DFT results

the reaction Mo(N(CH3)2)3* → Mo(N(CH3)2)2* + N(CH3)2* on Mo/N-terminated β-Mo2N(001) was studied in rev-vdW-DF2 (remark: the program warned about an electronic state), where its d$_{TS}$(Mo-N), breaking bond equals 3.17 angstrom, its magnitude of the TS imaginary frequency with the slab atoms held fixed equals 119 cm-1, its total net Bader charge of the adsorbed species in the TS geometry equals -0.52 e and its zero-point vibrational energy correction to the forward reaction barrier equals -0.06 eV.

Within rev-vdW-DF2, the reaction Mo((CH3)3CN)(N(CH3)2)2* → Mo((CH3)3CN)(N(CH3)2)* + N(CH3)2* on Si-terminated Mo3Si(110) is found to have a d$_{TS}$(Mo-N), breaking bond of 3.37 angstrom, a magnitude of the TS imaginary frequency with the slab atoms held fixed of 143 cm-1, a total net Bader charge of the adsorbed species in the TS geometry of -1.70 e and a zero-point vibrational energy correction to the forward reaction barrier of -0.08 eV.

Within rev-vdW-DF2, the reaction Mo((CH3)3CN)(N(CH3)2)* → Mo((CH3)3CN)* + N(CH3)2* on Mo(111) is found to have a d$_{TS}$(Mo-N), breaking bond of 3.83 angstrom, a magnitude of the TS imaginary frequency with the slab atoms held fixed of 48 cm-1, a total net Bader charge of the adsorbed species in the TS geometry of -1.18 e and a zero-point vibrational energy correction to the forward reaction barrier of -0.03 eV.